Q: What does r²SCAN give for tetragonal Ca5 Cu2 In1 [I4/mcm, no. 140]?
A: The worst-axis ρ0λ is 33.5 ×10⁻¹⁶ Ω m².

Task: estimate the r²SCAN result for orthorhombic Ag3 Al1 Mg2 [Cmmm, no. 65].
Answer: unscreened Drude ħω_p 7.15 eV, minimum unscreened plasma energy over polarizations 6.90 eV, lowest plasmon energy 8.86 eV, localised surface plasmon Q factor (−ε1/ε2) for 633 nm light 0.24, solar absorptivity of the opaque material 26 % and light transmittance τv of a 10 nm layer 15 %

Task: estimate the r²SCAN result for BaAg [Cmcm].
Answer: elastic stiffness C44 14.5 GPa, elastic stiffness C55 12.4 GPa and elastic stiffness C66 12.1 GPa

Task: estimate the r²SCAN result for monoclinic Ba1 Cu3 Zn1 [P2₁/m, no. 11].
Answer: cell volume per atom 21 Å3/atom

Task: estimate the r²SCAN result for tetragonal F7 Ge1 Rb3 [P4/mbm, no. 127].
Answer: electron effective mass in the ab plane 0.60 m0 and electron m* (∥ c) 0.61 m0

Q: What does r²SCAN give for orthorhombic Al1 Er1 Pt1 [Pnma, no. 62]?
A: The cell volume per atom is 19 Å3/atom.

Q: What does r²SCAN give for La5O4(TeO3)2Br3 [C2/m]?
A: The r2SCAN band gap before spin-orbit correction is 3.99 eV.

Q: What does r²SCAN give for tetragonal F1 O2 Sc1 Sn1 [P4mm, no. 99]?
A: The calculated change in the smallest direct energy gap per unit volumetric strain is 6.02 eV and the inverse volume compressibility is 37.8 GPa.

Q: What does r²SCAN+rVV10 give for monoclinic La2 Na3 Np1 Te6 [C2/m, no. 12]?
A: The cell volume per atom is 34 Å3/atom.

Q: What does r²SCAN give for rhombohedral Mn1 Nb1 Ni9 V1 [R3m, no. 160]?
A: The magnetic moment per atom is 0.4 μ_B/atom.

Task: estimate the r²SCAN result for orthorhombic Au5 Cd1 Li6 [Immm, no. 71].
Answer: worst-axis ρ0λ 13.1 ×10⁻¹⁶ Ω m²

Task: estimate the r²SCAN+U result for Cs3Ag2PuBr9 [P-3m1].
Answer: g(EF) 0.36 per eV per atom

Task: estimate the r²SCAN result for tetragonal Ag3 In4 Sr1 [P4/mmm, no. 123].
Answer: width of the hyperbolic frequency range 0.00 eV and interband ε2 averaged over 800–2500 nm 40

Task: estimate the r²SCAN result for hexagonal Ag3 As1 Ca3 Sb2 [P6̄2m, no. 189].
Answer: interband part of Im ε(ω) at a photon energy of 3 eV 16 and interband part of Im ε(ω) at a photon energy of 5 eV 6.7

Q: What does r²SCAN give for BaGeRuO5 [C2/c]?
A: The mean local plus induced spin moment per Ru atom is 1.27 Bohr magnetons.

Task: estimate the r²SCAN result for orthorhombic Al2 Ru1 [Fddd, no. 70].
Answer: Ru 4d orbital occupancy per atom 7.6, centre of gravity of the occupied Ru 4d states with respect to the top of the valence band -2.96 eV, Al 3p orbital occupancy per atom 2.1 and centre of gravity of the occupied Al 3p states with respect to the top of the valence band -4.50 eV

Q: What does r²SCAN give for tetragonal Ir2 Mg1 Sc1 [P4/mmm, no. 123]?
A: The elastic stiffness C11 is 266 GPa, the elastic stiffness C12 is 123 GPa, the elastic stiffness C13 is 118 GPa, the elastic stiffness C33 is 269 GPa, the elastic stiffness C44 is 91.1 GPa and the elastic stiffness C66 is 101 GPa.

Task: estimate the r²SCAN result for Mg6NiPt5 [Cmmm].
Answer: width of the hyperbolic frequency range 0.00 eV and interband ε2 averaged over 800–2500 nm 22

Task: estimate the r²SCAN+rVV10 result for Al3(PO4)2F3·7H2O [P-1].
Answer: E above hull 1 meV/atom, cohesive energy 4.60 eV atom⁻¹ and density 2.41 g/cm3

Task: estimate the r²SCAN result for orthorhombic C1 Mg1 Zr3 [Cmcm, no. 63].
Answer: cell volume per atom 19 Å3/atom

Task: estimate the r²SCAN result for orthorhombic F5 K1 Pb2 [Cmcm, no. 63].
Answer: K 3p orbital occupancy per atom 6.0, centre of gravity of the occupied K 3p states with respect to the top of the valence band -11.32 eV, Pb 6s orbital occupancy per atom 1.9, centre of gravity of the occupied Pb 6s states with respect to the top of the valence band -5.05 eV, Pb 6p orbital occupancy per atom 0.7 and centre of gravity of the occupied Pb 6p states with respect to the top of the valence band -3.60 eV

Q: What does r²SCAN give for orthorhombic Al1 Fe1 Zr1 [Imma, no. 74]?
A: The Zr 4d PDOS at EF (states/eV/Zr atom) is 0.72, the Fe 3d PDOS at EF (states/eV/Fe atom) is 0.59 and the Al 3p PDOS at EF (states/eV/Al atom) is 0.18.

Q: What does r²SCAN give for tetragonal Al1 Au6 La1 [P4/mmm, no. 123]?
A: The plasma frequency ωp is 5.23 eV, the rms Fermi velocity ⟨v_F²⟩^(1/2) is 7.83 ×10⁵ m/s, the λ × ρ0 is 15.3 ×10⁻¹⁶ Ω m², the minimum plasma energy ħω_p is 3.27 eV, the maximum plasma energy ħω_p is 5.98 eV and the product of resistivity and electron mean free path along the most favourable axis is 12.3 ×10⁻¹⁶ Ω m².

Q: What does r²SCAN give for rhombohedral Li2 O6 Pa1 Ru1 [R3̄, no. 148]?
A: The Pa 6d orbital occupancy per atom is 1.6, the centre of gravity of the occupied Pa 6d states with respect to the top of the valence band is -3.74 eV, the Pa 5f orbital occupancy per atom is 1.5, the centre of gravity of the occupied Pa 5f states with respect to the top of the valence band is -2.34 eV, the Ru 4d orbital occupancy per atom is 5.5 and the centre of gravity of the occupied Ru 4d states with respect to the top of the valence band is -4.19 eV.

Q: What does r²SCAN give for monoclinic Br1 H2 La1 S2 [P2₁/m, no. 11]?
A: The bulk modulus is 31 GPa.

Task: estimate the r²SCAN result for BaSc2S3 [P-3m1].
Answer: mean Ba Bader volume 26.0 Å3, mean Sc Bader volume 11.0 Å3 and mean S Bader volume 27.0 Å3

Task: estimate the r²SCAN+U shifted to the HSE06 gap result for monoclinic Ba2 La1 Mo1 O6 [C2/m, no. 12].
Answer: n (E ∥ c, λ = 589 nm) 2.24, refractive index along the b axis at 589 nm 2.26 and index of refraction for 589 nm light polarized perpendicular to the bc-plane 2.30

Q: What does r²SCAN give for tetragonal As2 Ca2 Rh5 Zn1 [P4/mbm, no. 127]?
A: The shortest Rh–As distance is 2.44 Å, the shortest Rh–Zn distance is 2.73 Å and the shortest Ca–As distance is 2.75 Å.

Task: estimate the r²SCAN result for LuIn2Sn [P4/mmm].
Answer: mean Lu Bader volume 16.9 Å3, mean In Bader volume 25.6 Å3 and mean Sn Bader volume 29.0 Å3

Task: estimate the r²SCAN result for monoclinic C3 Ga3 Ti2 V4 [C2/c, no. 15].
Answer: mean Ti Bader volume 9.4 Å3, mean V Bader volume 9.6 Å3, mean Ga Bader volume 18.8 Å3 and mean C Bader volume 11.2 Å3

Q: What does r²SCAN give for hexagonal Ag1 C1 Ti2 [P6₃/mmc, no. 194]?
A: The magnetic moment per atom is 0.1 μ_B/atom.

Task: estimate the r²SCAN result for orthorhombic Pt2 Si3 W1 [Pmc2₁, no. 26].
Answer: calculated E_gap with SO coupling 0.00 eV